the gas-phase reaction Al(N(CH3)2)(C2H5)2 → AlH(N(CH3)2)(C2H5) + C2H4 was studied in optB88-vdW//PBE0-D3(BJ) (remark: the same calculation in ωB97M-V missed its lab check on main-group barriers), where its ΔH‡ at 298 K for one step equals 137.7 kJ/mol.
Within GGA-PBEsol, Al cluster with 6 atoms on a free-standing MoS2 single layer containing V_S at one in 16 top S sites (no chemical reaction with the support) (remark: the same calculation in r2SCAN+rVV10 missed its lab check; the flat form isn't level) is found to have an energy of the heaped or upright form less the flat-lying form of -0.10 eV.
Within r2SCAN meta-GGA, RuAl (ruthenium aluminide) [Pm-3m] (pure shear stress on the (112) plane in the [-1-11] direction) is found to have an ε⊥ (normal to the slip plane) at shear strain γ = 21% of 3.1 %.
Within rev-vdW-DF2, one copper atom on an unsupported 1H-phase TaS2 monolayer with one sulfur vacancy on the upper side (adatom binding site reached from the lower side) is found to have a Bader charge of Cu of 0.41 e, a μ_Cu (Hirshfeld) of 0.00 μ_B, a net magnetic moment (spin) of 0 μ_B, a r_min(Cu–S) of 2.20 Å and a r_min(Cu–Ta) of 2.79 Å.
The etch step HCl(g) → Cl (on 1 Cu) + H (on 1 O) (HCl splitting its H-Cl bond, starting over Cu and O) on adsorbate-free Cu2O(111) (1.24 nm² slab model) was studied in r2SCAN+rVV10 (remark: the surface is metastable, as it has a lower form), where its ZPE correction to ΔE_rxn (product relative to separated reactants) equals 0.14 eV.
An In atom (bonded to 5 O and 1 H; to 6 O without the defect; 1.92 Å from the defect) at an O vacancy holding two H (charge 0; as two H on metals; the missing O was bonded to 2 In and 1 Zn; nearest metals In at 2.0 Å, In at 2.1 Å, Zn at 2.2 Å, Ga at 2.9 Å and Zn at 3.3 Å) in amorphous InGaZnO4 (cooled at 3 K/ps) was studied in r2SCAN meta-GGA (remark: such values missed their lab check, which had only other elements; a learned potential made the glass), where its quadrupole coupling constant C_Q of ¹¹⁵In equals 227 MHz and its EFG tensor asymmetry equals 0.66.
Within GGA-PBEsol, tetragonal (P42/nmc) ZrO2 with uncompensated vacancies on 3.12% of the O sites (clamped to the polar phase's (111) plane at 0% biaxial strain, in its own lowest orientation, Zr32O62 cell) (remark: not checked against measurements) is found to have a smallest pseudocubic lattice constant of 5.063 Å, a second-longest pseudocubic lattice parameter of 5.064 Å and a maximum pseudocubic lattice parameter of 5.181 Å.
The reaction GeH4 → GeH3* + H* (with the H going to the surface's O, opening one of the surface's Si-O bonds) on dehydrated a-SiO2 (1.4 free OH nm⁻², strained and exposed Si) (slab cell with a surface area of 1.45 nm²) was studied in r2SCAN+rVV10 (remark: this method missed its lab check on barriers; one patch of a glass that a learned potential made; the slab has a lower form), where its energy barrier with respect to the adsorbed state equals 1.28 eV and its ETS relative to the separated reactants equals 0.97 eV.
Within HSE06 ΔSCF on r2SCAN+rVV10 geometries, a C atom (bonded to H and 2 C; one of 3 alike) of intact adsorbed pyridine on clean (001)-oriented monoclinic HfO2 surface (coverage 0.95 × 10¹⁴ cm⁻²) (remark: its lab check passed, but had no case like this; the surface is metastable, as it has a lower form; a bond of the surface opens) is found to have a BE(C 1s) relative to E_vac of the surface prior to adsorption (single-line experimental calibration) of 291.20 eV.
N(CH3)2 ligand loss, Al(N(CH3)2)Cl2* → AlCl2* + N(CH3)2*, on the Al/Co-terminated (110) face of CoAl was studied in r2SCAN+rVV10//rev-vdW-DF2 (remark: this method puts whole depositions too far uphill; the slab's lower magnetic state isn't used), where its energy change of the surface reaction, each species adsorbed on its own equals 0.08 eV.
Within r2SCAN meta-GGA, polar orthorhombic (Pca21) ZrO2 with Ti on 6.25% of the cation sites (clamped to the polar phase's (111) plane at +2% biaxial strain, in its own lowest orientation, one quasi-random Zr30Ti2O64 cell) (remark: not checked against measurements) is found to have a smallest pseudocubic lattice constant of 5.087 Å, a second-longest pseudocubic lattice parameter of 5.108 Å and a maximum pseudocubic lattice parameter of 5.352 Å.
MoO2(NH2)Br* → MoO2Br* + NH2* on the Mo/N-terminated β-Mo2N(001) surface was studied in r2SCAN+rVV10//rev-vdW-DF2 (remark: this method puts whole depositions too far uphill), where its energy change of the surface reaction, each species adsorbed on its own equals 0.86 eV.
An O atom (bonded to 1 In, 1 Ga and 2 Zn; 3.24 Å from the defect) at interstitial H (charge -1; as H on metal; nearest metals In at 1.8 Å, Zn at 1.8 Å, In at 2.8 Å, Zn at 2.8 Å and Zn at 3.0 Å) in a-InGaZnO (In:Ga:Zn = 3:1:2) was studied in HSE06 on r2SCAN geometries (remark: such values missed their lab check; a learned potential made the glass; usually not the lowest form at this charge; includes a lasting rearrangement of the glass), where its C_Q (e²qQ/h) of ¹⁷O equals -2.83 MHz.
Within rev-vdW-DF2, F diffusion into the Mo(110) surface (1.8 F atoms/nm², from its most stable site on the surface to that 2.15 to 4.3 Å deep) (remark: not checked against measurements) is found to have an effective barrier for the overall process, ZPE not included of 6.11 eV, a ZPE correction to the activation energy of 0.02 eV and a frequency prefactor evaluated at 300 °C of 1.8e+12 s⁻¹.
Within r2SCAN meta-GGA, a 3C-SiC crystal (F-43m) with 3.0×10²¹ gallium atoms per cubic centimeter incorporated on 6.25% of its silicon sites (periodically repeated neutral dopants, lattice constants fixed at the undoped r2SCAN values, no SOC) (remark: the same calculation in HSE06 missed its lab check) is found to have a hole effective mass from the plasma frequency of 0.763 m0 and an unscreened plasma frequency of 2.34 eV.
Within r2SCAN meta-GGA, the Al adatom on Al/Sc-terminated C15 Al2Sc(110) (ideal cut, lowest-energy termination) (remark: this method missed its lab check on pure metals' adatoms; uses lower magnetic states in which it wasn't relaxed; this ideal face wouldn't be stable in equilibrium) is found to have a migration energy barrier in the [-110] direction of 1.78 eV.
A C atom (in C8H8O2Ru; bonded to O and Ru, and to 3 Ru of the surface; one of 2 alike) of reacted tricarbonyl(1,3-cyclohexadiene)ruthenium (split into C8H8O2Ru (on Ru) and CO (on Ru)) on clean Ru(0001) (coverage 0.99 × 10¹⁴ cm⁻²) was studied in PBEsol ΔSCF on r2SCAN+rVV10 geometries (remark: its lab check passed, but had no case like this; other products may be lower), where its C 1s core-level binding energy relative to EF (calibrated against one experimental peak) equals 285.44 eV.
The reaction [C4H9S]* + Hf(OtBu)4 → OtBu* + [C4H9S]Hf(OtBu)3* (Hf(OtBu)4 = tetrakis(tert-butoxo)hafnium) at a full inhibitor layer of butanethiol (bound by BuSH → C4H9S* + ½ H2; 6.1 per nm²) on bare Cu(111) (1.48 nm² cell) was studied in r2SCAN+rVV10 (remark: not checked against measurements; a higher saddle may lie on the way; a surface atom is drawn up, over an unknown barrier; an inhibitor lifts off the surface, over an unknown barrier; an unconfirmed saddle), where its ETS relative to the separated reactants equals 2.65 eV and its energy barrier with respect to the adsorbed state equals 3.22 eV.
An O atom (bonded to 1 In and 3 Zn; 3.73 Å from the defect) at an O vacancy (charge +2; the missing O was bonded to 3 Ga; nearest metals Ga at 1.9 Å, Ga at 1.9 Å, Ga at 2.4 Å, Zn at 2.7 Å and Zn at 3.1 Å) in a-InGaZnO (In:Ga:Zn = 1:3:2) was studied in HSE06 on r2SCAN geometries (remark: such values missed their lab check; a learned potential made the glass), where its C_Q (e²qQ/h) of ¹⁷O equals 2.34 MHz.
Within LAK on r2SCAN geometries, an In atom (bonded to 5 O at 2.04 to 2.24 Å) in a-InGaZnO (In:Ga:Zn = 4:2:3) (quenched, defect-free, sample ID 6) (remark: such values missed their lab check, which had only other elements; a learned potential made the glass; the sign means little, as η is near 1) is found to have a quadrupole coupling constant C_Q of ¹¹⁵In of 257 MHz.
Within rev-vdW-DF2, a single W adatom on Si(100)-(2×1), with one NH2 and one H on each dimer, and every NH2 on the same side of the row (not restricted to non-reactive adsorption) (remark: the same calculation in r2SCAN+rVV10 missed its lab check; an atom lies within the surface; it reacts with the surface, and a lower structure may well be missing) is found to have an E_bind vs. free atom (> 0 if bound) of 4.90 eV.
the wet-etch step in which HF in water breaks the Si-Ge bond of the SiGe cluster model Si(SiH3)2(OH)-GeH3 (associative attack at 1 molar etchant, with 3 more water molecules included explicitly) was studied in ωB97M-V/C-PCM//B3LYP-D4 (remark: this method missed its lab check; ωB97M-V's barriers for Ge and SiGe are far above those from measured etch rates), where its overall free-energy barrier ΔG‡ (25 °C, largest climb from the reactants or any earlier minimum) equals 84.8 kJ/mol and its common logarithm of the transition-state theory (TST) rate per bond per second in 1 molar etchant at 25 °C equals -2.1.
an isolated neutral Ba–Tl atom pair (pair energy minus the sum of the isolated-atom energies, lowest state found) was studied in scalar-relativistic Hartree-Fock (remark: not checked against measurements; lacks spin-orbit coupling, which matters here), where its pair interaction energy at an interatomic distance of 1.2 Å equals 167.7 eV, its pair interaction energy at an interatomic distance of 1.3 Å equals 114.0 eV, its pair interaction energy at an interatomic distance of 1.4 Å equals 79.07 eV, its pair interaction energy at an interatomic distance of 1.5 Å equals 55.77 eV, its pair interaction energy at an interatomic distance of 1.6 Å equals 39.88 eV and its pair interaction energy at an interatomic distance of 1.8 Å equals 20.92 eV.
Si-doped m-Hf0.5Zr0.5O2 (P21/c), 6.25 cat% Si (in-plane cell vectors of the polar phase's (111) plane scaled by -3% biaxial strain, own orientation of lowest energy, one special quasi-random Hf15Zr15Si2O64 cell) was studied in r2SCAN+rVV10 (remark: the monoclinic phase is strongly distorted), where its calculated density equals 7.849 g/cm3 and its effective phonon frequency of the polar modes equals 317 cm⁻¹.